| crystal | symmetry | system | theory | remark | result |
|---|---|---|---|---|---|
| XeF2* on rutile TiO2(110) chlorinated with 2.6 on-top and 2.6 bridging Cl per nm² | - | coverage 0.87 per nm², reacted: split into Xe (unbound) and 2 × F (on Ti), 2 Xe-F bonds opened | rev-vdW-DF2//r2SCAN+rVV10 | not checked against measurements; depends on the slab's thickness; other products may be lower | reactive adsorption energy from the gas (negative if exothermic) -3.41 eV |
| cubic Rh | No. 225 | suspended (111)-oriented film, 0.88 nm in thickness,, 4-atomic-layer-thick film | PBEsol on rescaled r2SCAN geometries | - | largest local magnetic moment on any atom 0.00 μ_B |
| wurtzite ZnO | P63mc | interstitial Cu, charge +1 | r2SCAN + T-matrix | not checked against measurements; the defect's scattering is probably a little low; a weak resonance can come from the cell's size | resonance frequency for phonon scattering 1.6 THz |
| first transition state for H3PO4-assisted hydrolysis of the Si–O bond in Si(OSiH3)F2-OSiH3 (SiO2 cluster model) in aqueous solution | - | 3 further explicit waters, etchant at 1 mol/L, associative path; at this point: Si-O forms | ωB97M-V/SMD//B3LYP-D4 | - | Wiberg bond order between the central Si and the leaving O 0.73; net atomic charge of the silicon centre from intrinsic atomic orbitals 2.00 e; charge of the departing O atom in the intrinsic atomic orbital basis -1.02 e; Wiberg bond index of the forming Si–O bond 0.26 |
| S at the Σ5 symmetric tilt GB in bcc Mo with boundary plane (310) and tilt axis [001] | - | solute coverage 1.27 atoms/nm² | RPBE | the same calculation in r2SCAN missed its lab check | lowest segregation energy E_seg,min with respect to the most stable solute site in bulk Mo (negative if bound) -2.01 eV |
| gas-phase reaction GeH3(NHtBu) → GeH2 + tBuNH2 | - | - | PBE0-D3(BJ) | - | modulus of the imaginary harmonic frequency of the transition structure 1503 cm-1; d(Ge-H) of the breaking bond in the transition state 1.628 Å; d(Ge-N) of the breaking bond in the transition state 1.993 Å; d_TS(N-H), forming bond 1.470 Å |
| gaseous SnHEt2 | - | name: diethylhydridotin | B2GP-PLYP-D3(BJ)//ωB97X-D3(BJ) | not checked against measurements | VIE 7.27 eV; adiabatic IE 6.47 eV; vertical electron affinity 1.01 eV; AEA 1.63 eV; vertical electron detachment energy of the anion 2.02 eV |
| the reactant complex of the gas-phase abstraction Al(N(CH3)2)3 + OH → Al(CH3NCH2)(N(CH3)2)2 + H2O | - | doublet | PW6B95-D3(BJ)//ωB97X-D3(BJ) | not checked against measurements | ΔH(298 K) relative to separated reactants -298.5 kJ mol⁻¹ |
| N substituting for one Si atom in the outermost atomic layer of Si-terminated NbSi2(10-12) | - | off-site relaxation of N | BEEF-vdW on rescaled rev-vdW-DF2 geometries | the same calculation in rev-vdW-DF2 missed its lab check on pure metals | N-on-Si defect formation energy E_f (chemical potentials: gas-phase NH3 − 3/2 H2 for N, elemental solid for Si) 1.06 eV; seg. energy (ref. like site at depth 4.1 Å, negative favors this site) -2.22 eV |
| cubic SiC | No. 216 | Se_Si at the ESF on the (111) plane, charge state 0 | HSE06 on r2SCAN geometries | not checked against measurements; the cell has little or no gap; the charge may not stay on the guest; a lower structure may be missing | segregation energy at the site closest to the fault plane (negative = bound) -0.096 eV |
| gaseous imidazole | - | - | B2GP-PLYP-D3(BJ)//ωB97X-D3(BJ) | - | VIE 9.03 eV; adiabatic IE 8.74 eV |
| a-In-Ga-O (cation ratio In:Ga = 2:1) | - | O atom (bonded to 5 In; 2.99 Å from the defect) at interstitial H (charge +1; as a hydroxyl; nearest metals In at 2.4 Å, In at 2.6 Å, In at 2.7 Å, In at 2.7 Å and Ga at 2.9 Å) | HSE06 on r2SCAN geometries | such values missed their lab check; a learned potential made the glass | nuclear quadrupole coupling constant C_Q of ¹⁷O -2.29 MHz |
| N substituting for one Si atom in the outermost atomic layer of Si-terminated ZrSi2(021) | - | axes c < a < b, N relaxes off the site | BEEF-vdW on rescaled rev-vdW-DF2 geometries | the same calculation in rev-vdW-DF2 missed its lab check on pure metals | N-on-Si defect formation energy E_f (chemical potentials: gas-phase NH3 − 3/2 H2 for N, elemental solid for Si) 0.35 eV; seg. energy (ref. like site at depth 5.6 Å, negative favors this site) -2.08 eV |
| electron-impact cracking of PtOF gas to PtO⁺ + F + 2e⁻ | - | - | CCSD(T)//ωB97X-D3(BJ) | not checked against measurements; a ground state's spin is unsure | thermochemical threshold E_th(0 K) 13.70 eV |
| gaseous Al(NH2) | - | name: amidoaluminium | ωB97M-V without VV10//ωB97X-D3(BJ) | - | permanent electric dipole moment 1.00 D |
| a regular Hf-O bond near the interface of amorphous HfO2 on amorphous InGa3Zn2O8 | - | 3.0 Å into the amorphous HfO2 from interface 1, total charge 0, reaction: among the atoms of Hf-O + HF, a step that breaks O-Hf, O-H, O-Hf, O-Hf, Hf-O, Hf-O and Hf-F and forms Zn-O, O-Hf, O-Hf, O-Hf, O-Hf, O-Hf, O-H, Hf-F, Hf-O, Hf-F and Hf-O | HSE06 hybrid DFT | one path at one site in one model; a more direct path may be much lower; may include a change elsewhere in the stack; more than one step, with one saddle converged; not checked against measurements | relative energy of the transition state (zero: separated neutral site and HF gas molecule) 0.47 eV |
| an isolated pair of neutral Cl and Pt atoms | - | lowest electronic state found, spin-unrestricted | scalar-relativistic r2SCAN | - | expectation value of the S² operator with the atoms 0.7 Å apart 0.75; expectation value of the S² operator with the atoms 0.8 Å apart 0.75; expectation value of the S² operator with the atoms 0.9 Å apart 0.76; expectation value of the S² operator with the atoms 1 Å apart 0.75; expectation value of the S² operator with the atoms 1.1 Å apart 0.76; expectation value of the S² operator with the atoms 1.2 Å apart 0.76 |
| a-SiO2 slab with 4.1 surface OH per nm² | - | reaction Al(iBu)3 → AlC8H18* + C4H9* (Al(iBu)3 = triisobutylaluminium), 1.45 nm² periodic slab model | r2SCAN+rVV10 | this method missed its lab check on barriers; one patch of a glass that a learned potential made; the slab has a lower form | reaction barrier from the adsorbed state 1.25 eV; E_TS relative to the separated reactants -0.25 eV |
| InGaZnO4 (amorphous) | - | Ga atom (bonded to 4 O at 1.84 to 1.87 Å) (the 2nd highest in coupling of 3 such), defect-free, melt-quenched sample 8 | HSE06 on r2SCAN geometries | such values missed their lab check; a learned potential made the glass | ⁷¹Ga quadrupolar coupling constant C_Q 10.3 MHz |
| orthorhombic HgMg2 | No. 62 | r²SCAN meta-GGA geometry, axes labelled c, a, b from longest to shortest | r2SCAN meta-GGA | - | G/A (ballistic) across (001) 0.593 ×10¹⁵ S/m²; G/A (ballistic) across (100) 0.583 ×10¹⁵ S/m²; G/A (ballistic) across (010) 0.556 ×10¹⁵ S/m²; G/A (ballistic) across (110) 0.606 ×10¹⁵ S/m²; G/A (ballistic) across (101) 0.580 ×10¹⁵ S/m²; G/A (ballistic) across (011) 0.584 ×10¹⁵ S/m² |
| β-Si3N4 | - | iron replacing silicon (Fe(Si)), charge +1, spin 5/2, about Cs symmetry, nucleus: Fe with 4 N at 1.84 to 2.00 Å, part of the defect and with the most spin | r2SCAN on HSE06 geometries | a state with opposed spins is lower; not HSE06's ground state | site spin magnetisation (Voronoi-cell integration) 3.544 electrons |
| one CO2 molecule on free-standing monolayer h-BN with a triangular nine-atom hole (six B and three N) whose 9 rim atoms each carry one H | - | - | HSE06-D3(BJ) on r2SCAN+rVV10 geometries | r2SCAN+rVV10 missed its lab check on the few such cases measured; partly strain, at r2SCAN+rVV10's lattice constant; only a gas that has settled in a well meets a barrier | energy at the top of the permeation barrier, measured from the gas-phase level -0.011 eV |
| CCN(ads) → C2(ads) + N(ads) on IrAl(110) with mixed Al/Ir termination | - | - | harmonic transition-state theory on r2SCAN+rVV10//rev-vdW-DF2 | the same calculation in rev-vdW-DF2 missed its lab check on barriers | log₁₀ of the forward rate constant k_f (s⁻¹) at 200 °C -8.0; log₁₀ of the forward rate constant k_f (s⁻¹) at 300 °C -4.6; log₁₀ of the forward rate constant k_f (s⁻¹) at 400 °C -2.1; log10 of the backward rate constant in site⁻¹ s⁻¹ at 300 °C and unit coverages -8.0 |
| SiCl3* → SiCl2* + Cl* on the Si-terminated (10-11) surface of hexagonal MoSi2 | - | - | RPBE//rev-vdW-DF2 | the saddle is mainly another motion than the bond's breaking | forward activation barrier from the adsorbed reactant 0.38 eV |
| regular C-C bond with added F near the interface of SiO2 on the polar faces of 4H-SiC (model 4) | - | interface 1 (SiO2 on the silicon face, (0001), of 4H-SiC), 1.1 Å into the 4H-SiC | HSE06 hybrid DFT | one site in one model; the passivant doesn't stay bonded at the defect; not checked against measurements | binding energy (positive if bound) relative to interstitial F 7.2 Å into the 4H-SiC (Fermi level at mid-gap of 4H-SiC) 2.97 eV; binding energy (positive if bound) relative to interstitial F 7.2 Å into the 4H-SiC (Fermi level at the CBM of 4H-SiC) 2.97 eV |
| the reaction Cu(acac)2* → Cu(CH3C(O)CHC(CH2)O)(acac)* + H* on Al-terminated θ-CuAl2(001) precovered with 15.9 Al per nm² | - | 1.83 nm² cell, acac: acetylacetonate | harmonic transition-state theory on optB88-vdW//rev-vdW-DF2 | the same calculation in rev-vdW-DF2 missed its lab check on clean surfaces' barriers; may be too fast, as any rise to the separated fragments isn't counted | log10 of the fraction of gas-phase collisions with the surface that lead to reaction at 300 °C 0.0 |
| β-Ga2O3 | C2/m | W on Ga's site, on the Ga site with 6 O neighbours at a mean 2.00 Å, net spin 1 μB at charge +2 and 2 μB at charge +1 | HISS | such values missed their lab check | reorganisation energy λ for q = +2, starting at the q = +1 equilibrium geometry 1.11 eV; mean number of phonons emitted (Huang–Rhys factor) on relaxing in charge state +2 from the charge +1 geometry 21; effective mode energy in charge state +2, one-dimensional +2/+1 configuration coordinate 47 meV; reorganisation energy λ for q = +1, starting at the q = +2 equilibrium geometry 1.12 eV; mean number of phonons emitted (Huang–Rhys factor) on relaxing in charge state +1 from the charge +2 geometry 22; effective mode energy in charge state +1, one-dimensional +2/+1 configuration coordinate 46 meV |
| tetragonal V8N | No. 136 | - | rev-vdW-DF2 | not checked against measurements | heat of formation at 298 K from solid vanadium and N2 gas at 1 bar, with harmonic phonons -0.362 eV atom⁻¹ |
| gaseous IF | - | name: iodine monofluoride | binary-encounter-Bethe (BEB) theory on Hartree-Fock orbitals with an ωB97M-V threshold | not checked against measurements | total electron ionization cross section at 12 eV 0.499 Å²; total electron ionization cross section at 15 eV 1.40 Å²; total electron ionization cross section at 20 eV 2.62 Å²; total electron ionization cross section at 30 eV 4.32 Å²; total electron ionization cross section at 50 eV 5.58 Å²; total electron ionization cross section at 70 eV 5.78 Å² |
| the gas-phase dissociation Hf(CH2Ph)Cl3 → Hf(CH2Ph)Cl2 + Cl | - | - | r2SCAN-D4//ωB97X-D3(BJ) | not checked against measurements | energy required to break the bond at T = 0 K 5.03 eV |
| CaIn | Pm-3m | r2SCAN structure | LAK + Boltzmann transport with a constant relaxation time | the same calculation in r2SCAN missed its lab check on Hall coefficients for a constant mean free path; the lattice has imaginary phonons at 295 K in one or more functionals; the mean Hall coefficient's sign depends on the scattering that is assumed | ordinary R_H (295 K, B → 0) -0.215 ×10⁻¹⁰ m³/C |
| a free-standing (001) film of 4 cation layers cut from monoclinic (P21/c) ZrO2 | - | in-plane lattice relaxed, with areas as cut, bare | LDA on r2SCAN+rVV10 geometries | not checked against measurements; the film left that phase as it relaxed, and what it became depends on the search | slab energy in excess of the bulk crystal divided by the total area of both surfaces 1.187 J/m^2; relative energy with the bulk monoclinic (P21/c) phase set to zero 497.3 meV per cation; unsigned vacuum potential jump ΔV_vac between opposite faces 0.00 eV |